Calculations on the band of the Mo-C stretch of C bonded to Mo and O (the lower in wavenumber of 2 such; one mode per cell) at the reacting site after the step Mo(CO)6 → Mo(CO)5* + CO on hydroxylated α-cristobalite SiO2(101) (single silanols, 4.9 OH/nm²) (lateral cell size 1.6 nm²) with r2SCAN+rVV10 (remark: not checked against measurements; the product may have lower forms) yield an integrated IR absorption intensity per cell, polarised along the surface normal of 0.4 km/mol. Calculations on the band of the Si-Cl stretch of Cl bonded to Si (one mode per cell) at the reacting site after the step AsCl3(g) → AsCl2* + Cl* (at the two atoms of one dimer (bare Si and bare Si)) on otherwise chlorine-saturated 2×1 silicon (001) surface (lateral cell size 2.4 nm²) with PBEsol (remark: not checked against measurements; the product may have lower forms; rough, from few k-points) yield an infrared intensity per cell, sum of the two in-plane polarizations of 35 km/mol. Calculations on the band of the twist of SiH2 bonded to two Si (mixed with the wag of SiH2 bonded to two Si; one mode per cell) at the reacting site after the step Si2H6(g) → Si2H5* + H* (at the two atoms of one dimer (bare Si and bare Si)) on clean Si0.75Ge0.25(001)-2×1 (lateral cell size 2.4 nm²) with PBEsol (remark: not checked against measurements; the product may have lower forms; rough, from few k-points) yield an infrared intensity per cell, sum of the two in-plane polarizations of 150 km/mol. Calculations on the band of the antisymmetric deformation of CH3 bonded to Si (6 modes per cell) at the reacting site after the step O-H* + SiMe3(NMe2) → O-SiMe3* + HNMe2 on hydroxylated monoclinic HfO2(001), with 7.6 bridging OH per nm² (1.1 nm² cell) with PBEsol (remark: not checked against measurements; the product may have lower forms) yield an integrated IR absorption intensity per cell, polarised along the surface normal of 8.7 km/mol. With PBEsol, we obtain for the band of the antisymmetric C-H stretch of CH3 bonded to O (5 modes per cell) at the reacting site after the step O-H* + Hf(OMe)4 → O-Hf(OMe)3* + MeOH on surface-hydroxylated α-Al2O3(0001) with bridge-bonded OH at an areal density of 15.3 nm⁻² (lateral cell size 1.4 nm²) (remark: not checked against measurements; the product may have lower forms; rough, from few k-points) an infrared intensity per cell, sum of the two in-plane polarizations of 170 km/mol. Calculations on the band of the skeletal bend at CH bonded to two C (mixed with the skeletal bend at CH bonded to two C and Cu; the 4th highest in wavenumber of 5 such; one mode per cell) at the reacting site after the step aniline → NHPh* + H* (aniline dissociates at a bond to H) on clean Cu(111) surface (lateral cell size 0.9 nm²) with rev-vdW-DF2 (remark: not checked against measurements; the product may have lower forms) yield an integrated IR absorption intensity per cell, polarised along the surface normal of 0.0 km/mol. Calculations on the band of the bend of CH bonded to two C and Hf (the 2nd highest in wavenumber of 5 such; 3 modes per cell) at the reacting site after the step N-H* + Hf(MeCp)2Me(OMe) → N-Hf(MeCp)2(OMe)* + CH4 on β-Si3N4(0001) with 6.0 NH2 and 6.0 NH per nm² (1.5 nm² cell) with rev-vdW-DF2 (remark: not checked against measurements; the product may have lower forms) yield an integrated IR absorption intensity per cell, polarised along the surface normal of 1.0 km/mol. Calculations on the band of the antisymmetric Si-C stretch of CH3 bonded to Si (mixed with the rock of CH3 bonded to Si; 2 modes per cell) at the reacting site after the step Si-H* + SiMe3(NMe2) → Si-SiMe3* + HNMe2 on 4H-SiC(0001) surface with each topmost Si atom terminated by one H (lateral cell size 1.0 nm²) with PBEsol (remark: not checked against measurements; the product may have lower forms; rough, from few k-points) yield an infrared intensity per cell, sum of the two in-plane polarizations of 24 km/mol. With r2SCAN+rVV10, we obtain for the band of the antisymmetric Si-H stretch of SiH3 bonded to Ge (one mode per cell) at the reacting site before the step SiH3* → SiH* + H2(g) (at two bonded surface atoms (Ge-SiH3 and Ge-H)) on otherwise H-covered Ge(110) (1.4 nm² cell) (remark: not checked against measurements; this method's intensities are noisy on Si and Ge, and weak ones by twofold or more) an integrated IR absorption intensity per cell, polarised along the surface normal of 0.0 km/mol. With rev-vdW-DF2, we obtain for the band of the rock of SiH3 bonded to Si (mixed with the motion of the slab's own bonds; 4 modes per cell) at the reacting site after the step Si2H6(g) → SiH3* + SiH3* (at the two atoms of one dimer (bare Si and bare Si)) on otherwise H-covered Si0.5Ge0.5(001)-2×1 (2.5 nm² cell) (remark: not checked against measurements; the product may have lower forms) an integrated IR absorption intensity per cell, polarised along the surface normal of 1.0 km/mol. With rev-vdW-DF2, we obtain for the band of the antisymmetric Si-H stretch of SiH3 bonded to Si (one mode per cell) at the reacting site after the step Si2H6(g) → Si2H5* + H* (at the two atoms of one dimer (bare Si and bare Si)) on clean Si0.25Ge0.75(001)-2×1 (lateral cell size 2.5 nm²) (remark: not checked against measurements; the product may have lower forms) an integrated IR absorption intensity per cell, polarised along the surface normal of 33 km/mol. Calculations on the band of the bend of NH bonded to three Al (2 modes per cell) at the reacting site after the step N2H4(g) → N2H3* + H* (at two bonded surface atoms (bare Al and bare N)) on clean AlN(10-10) (lateral cell size 1.2 nm²) with rev-vdW-DF2 (remark: not checked against measurements; the product may have lower forms) yield an integrated IR absorption intensity per cell, polarised along the surface normal of 5.9 km/mol.